Q: What does r2SCAN+SOC give for the (10-11) facet of Sn3As2S6 (No. 147) (t_film = 4.4 Å) (remark: doubtful: it includes the strain energy of another functional's geometry)?
A: The surface energy is 0.18 J/m2.

Task: estimate the r²SCAN result for a silicon-for-arsenic substitution (next to 1 Al and 3 Ga) in ordered Ga0.6Al0.4As0.6Sb0.4 (No. 8) (substituted fraction x = 1/9) (remark: doubtful).
Answer: substitution energy 1.51 eV

Q: What does BEEF-vdW give for La5PSe4 (No. 139)?
A: The density of states within about 0.4 eV of the Fermi level is 0.638 states/eV per atom.

Q: What does EV93 give for the (010) facet of WV2IrO8 (No. 44) (t_film = 9.9 Å)?
A: The net moment is 0.19 μB/atom.

Task: estimate the r²SCAN result for a neutral vacancy on the antimony sublattice (site 2 of 2) in Sc4AsSb2Bi (No. 10) (32 atoms/cell).
Answer: mean outward shift of the defect site's first shell of neighbours -0.010 Å and largest shift of a host atom 0.041 Å

Task: estimate the PBEsol result for the (101) surface of Cs2SeF4Cl2 (I4/m) (5.8 Å film).
Answer: surface energy 0.09 J/m2

Q: What does PBEsol give for Se substituting for Cl (6-fold site) in Cs2ScCl5 (P4/mmm) (1 in 20)?
A: The net spin moment of the cell is 1 μB and the largest spin moment on one atom is 0.312 μB.

Q: What does r²SCAN give for LiCd3Ti4Al4Ga4 (No. 42)?
A: The mean distance from Li to its 12 nearest neighbours is 2.815 Å.

Task: estimate the LDA result for PuOsB4 (No. 65) (remark: not the ground state).
Answer: density of states within about 0.4 eV of the Fermi level 0.891 states/eV per atom, spin polarisation near the Fermi level 71.36 % and largest spin moment on one atom 4.083 μB

Task: estimate the PBEsol result for AgAuSn2Sb2 (No. 115).
Answer: volume 25.5 Å³/atom

Q: What does PBEsol give for ScGe3 (No. 63)?
A: The bulk modulus is 88 GPa.

Q: What does HSE06 give for a neutral vacancy on the oxygen sublattice (site 3 of 3) in KH3Cu2P2O8F2 (No. 12) (36 atoms/cell)?
A: The theoretical gap between filled and empty levels is 2.877 eV, the net spin moment of the cell is 4 μB and the largest spin moment on one atom is 0.816 μB.

Q: What does GAM give for the (001) facet of Y3Cu4Si2 (No. 12) (t_film = 23.0 Å) (remark: doubtful: it includes the strain energy of another functional's geometry)?
A: The surface energy is 0.69 J/m2.

Q: What does HSE06+D3 give for a 2D sheet of HfSn2S3Se3 (No. 146) (layer number N = 1)?
A: The theoretical band gap is 1.23 eV.

Q: What does optB88-vdW give for a titanium-for-scandium substitution (site 1 of 3) in Sc3ZrGe2C2 (No. 156) (substituted fraction x = 1/12) (remark: doubtful: it includes the strain energy of another functional's geometry)?
A: The substitution energy is -0.06 eV.

Task: estimate the SevenNet-0 (machine-learned potential) result for the (11-20) facet of Nb4V2Mo3 (No. 164) (t_film = 6.7 Å).
Answer: surface energy 2.60 J/m2

Task: estimate the r2SCAN+rVV10 result for a neutral O vacancy (2-fold site) in BaZnCr2O8 (R-3) (36-atom cell) (remark: doubtful).
Answer: theoretical widest gap near the Fermi level 1.532 eV

Q: What does PBEsol give for Mn substituting for Co in Co2B (I4/mcm) (1 in 16)?
A: The substitution energy is -0.17 eV.

Q: What does PBEsol give for Y8InSe4 (No. 87)?
A: The volume is 26.4 Å³/atom.

Q: What does SevenNet-l3i5 (machine-learned potential) give for a neutral hydrogen interstitial in CsGeO6I (No. 149) (vs. pure elements, 27 atoms/cell)?
A: The defect formation energy is -0.61 eV.

Task: estimate the LDA result for a 2D sheet of Hf3VS4Se4 (No. 6) (2L).
Answer: net moment 0.09 μB/atom

Task: estimate the SevenNet-0 (machine-learned potential) result for neutral ruthenium on the strontium site in Sr2ScRuO6 (No. 148) (vs. pure elements, 30 atoms/cell) (remark: not the ground state).
Answer: defect formation energy 6.31 eV

Task: estimate the r²SCAN result for Ti4In (No. 71).
Answer: energy of formation -0.11 eV/atom

Task: estimate the HSE06 result for the (110) facet of Heusler ScPt2In (t_film = 6.9 Å).
Answer: theoretical band gap 0.00 eV